Computed values

Crystal, Space group, Case, Theory, Result
KGdMo₂O₈, Pbcn, (010) slab, r²SCAN, ionization potential (IP) 6.04 eV
Hf2Nb2C3, C2/m, -, r²SCAN, calculated band gap 0.00 eV